{"formula": "CH3 precursor or reactant on an unpassivated monoclinic ZrO2(-111) surface", "case": "coverage 0.75 per nm², intact", "xc": "r2SCAN+rVV10", "shortest C_ads–Zr_surf bond distance [Å]": 2.79, "largest change in C–H bond distance upon adsorption [Å]": 0.006}